harmonic transition-state theory on rev-vdW-DF2 run on the reaction TaBr5* → TaBr4* + Br* on Al-terminated Al3Ta(110) precovered with 17.2 Al per nm², 1.4 nm² cell (remark: this method missed its lab check on clean surfaces' barriers; the saddle has no imaginary mode on a rigid slab; may be too fast, as any rise to the separated fragments isn't counted) finished: log10(k_f/s⁻¹) at 200 °C = 9.9, log10(k_f/s⁻¹) at 300 °C = 10.2, log10(k_f/s⁻¹) at 400 °C = 10.5, log10 γ at 300 °C, γ = reaction probability per gas-surface collision = 0.0
r²SCAN+rVV10 run on monolayer GaS on a polar monolayer of CuBiP2S6, √3×√3 on 1×1 cells, rotated by 30°, the polar layer strained to fit, the polar layer's dipole away from GaS, which lies on its side without the Cu (remark: not checked against measurements) finished: valence band maximum relative to the vacuum above (at 0.47 of the way from Γ to M in the supercell's folded zone) = -6.272 eV, projected weight of the highest-energy valence band state on layer 1 from the bottom = 78 %, projected weight of the highest-energy valence band state on layer 2 from the bottom = 22 %, conduction band minimum relative to the vacuum above (at K in the supercell's folded zone) = -4.000 eV, layer-resolved CBM weight (layer 1, numbered bottom to top) = 97 %, layer-resolved CBM weight (layer 2, numbered bottom to top) = 3 %
r²SCAN-D4/SMD//B3LYP-D4 run on Si–Ge bond cleavage in Si(OH)2F-GeH3 (a cluster model of SiGe) by OH⁻ in aqueous solution, 3 further explicit waters, etchant at 1 mol/L, associative path (remark: this method missed its lab check; ωB97M-V's barriers for Ge and SiGe are far above those from measured etch rates) finished: activation free energy at 25 °C (largest rise from the reactants or any earlier minimum) = 49.8 kJ mol⁻¹, log10 of the pseudo-first-order Eyring rate constant per bond in s⁻¹ at 25 °C and 1 mol/L etchant = 4.1
r²SCAN with a full core hole run on a-InZnO (In:Zn = 2:1), O atom (neighbours Zn at 2.00 Å (which has 4 O), Zn at 2.01 Å (4 O), In at 2.15 Å (6 O), Zn at 2.20 Å (5 O)), defect-free, quenched sample 2, 1 eV broadening, energy scale calibrated to ZnO's measured peak (remark: not checked against measurements; a learned potential made the glass) finished: σ_peak (O K-edge absorption, 1st of 4 peaks) = 1.07 Mb, σ_peak (O K-edge, 2nd of 4 peaks) = 0.77 Mb, O K-edge absorption cross section at the 3rd of 4 peaks = 0.52 Mb, photoabsorption cross-section σ at O K-edge peak 4 of 4 = 0.38 Mb
ωB97M-V/SMD//B3LYP-D4 with 12 explicit outer waters run on reaction [TeO(OH)2(H2O)2] + C2H2O4 ⇌ [Te(C2HO4)(OH)3(H2O)2] in aqueous solution, ligand, in any protonation state: oxalate (remark: not checked against measurements, and ωB97M-V/SMD's mean absolute error on binding constants is 2.5 log units) finished: log_10 K (25 °C) = 1.8, standard Gibbs energy of reaction (Δ_rG°) at 25 °C = -10.1 kJ mol⁻¹
binary-encounter-Bethe (BEB) theory on G0W0 levels//ωB97X-D3(BJ) run on gaseous AlClBr2, name: dibromochloroaluminium (remark: not checked against measurements) finished: electron-impact total ionization cross section (TICS) at 100 eV = 13.2 Å², electron-impact total ionization cross section (TICS) at 200 eV = 9.82 Å², electron-impact total ionization cross section (TICS) at 500 eV = 5.48 Å², electron-impact total ionization cross section (TICS) at 1000 eV = 3.25 Å²
transition-state theory on r²SCAN+rVV10 run on SiOCN glass (H atomic fraction 11%, model stoichiometry Si40O40N18C10H14), reaction Si-O + HBr → Si-Br + H-O of one molecule with one Si-O bond, at one 1.64 Å bond picked as typical, with the attacked Si bonded to 2 O and 2 C, and the leaving O to 2 Si at an angle of 120° to the bond (remark: not checked against measurements; the glass is a bond-switching model; rough, as the saddle's unstable mode wasn't resolved; a higher saddle may lie on the way; no tunnelling or back reaction) finished: pre-exponential factor including the ZPE term at 25 °C (log10 of the value in s⁻¹) = 11.2, log10 of the rate constant in s⁻¹ from the pre-reaction complex at 400 °C = 3.1, common logarithm of the rate per bond in s⁻¹ at sorption equilibrium with 1 bar of gas at 400 °C = -11.6, pre-exponential factor including the ZPE term at 400 °C (log10 of the value in s⁻¹) = 11.8, log10 of the rate constant in s⁻¹ from the pre-reaction complex at 900 °C = 7.0, common logarithm of the rate per bond in s⁻¹ at sorption equilibrium with 1 bar of gas at 900 °C = -4.5
optB86b-vdW on r²SCAN geometries run on WSi2 (space group I4/mmm), Bi on W's site (remark: not checked against measurements; may not be converged with the cell's size) finished: heat of solution of bismuth (references: bulk Bi and bulk W) = 7.43 eV
r²SCAN on HSE06 geometries run on wurtzite AlN (space group P63mc), O on N's site next to O on N's site, charge +1, spin 1/2, about Cs symmetry, nucleus: Al with 2 N at 1.88 to 1.91 Å and 2 O at 1.99 to 2.00 Å, with the most spin (remark: this charge is never the stable one; the isotropic part lacks core polarization) finished: isotropic component of the aluminum-27 hyperfine interaction = 417 MHz, ²⁷Al dipolar hyperfine coupling b (A_∥ = a_iso + 2b) = 21.4 MHz
harmonic transition-state theory on RPBE//rev-vdW-DF2 run on reaction SiCl4* → SiCl3* + Cl* on Si-terminated C54-TiSi2(111) precovered with 10.3 Cl per nm², 1.36 nm² cell (remark: the layer has a lower arrangement that the search missed; the barrier may be too high, as the path starts above the reactants' lowest state; the surface itself rearranges; counts from the reactant's rearranged layer; the top may be too high, as its layer is in a higher form than the reactant's; may include a further rebuilding of the surface; the barrier may be too low, as DFT didn't follow the whole path; may be too fast, as any rise to the separated fragments isn't counted) finished: log10 of the unblocked reaction probability per gas-surface encounter at 300 °C (no blocking by the layer) = -28.6
r²SCAN run on monoclinic zirconia (space group P2_1/c, No. 14), Cl–Ga complex (Cl_{O}–Ga_{Zr}), charge -2, on the O site with 3 Zr at 2.05 to 2.16 Å, atom: Ga with 3 O at 1.89 to 2.24 Å, 1 Cl at 2.54 Å and 1 Zr at 2.87 Å, part of the defect finished: Ga Bader charge q (ground state) = 0.89 e
rev-vdW-DF2 run on clean Ru(0001), band of the C-H stretch of CH bonded to two C, Pt and Ru (4 modes per cell) at the reacting site after the step Pt(MeCp)Me3 → C9H15Pt* + H* (Pt(MeCp)Me3 dissociates at a C-H bond of the ring's methyl), 1.0 nm² cell (remark: not checked against measurements; the product may have lower forms) finished: infrared intensity I_⊥ (per cell, field perpendicular to the surface plane) = 0.5 km/mol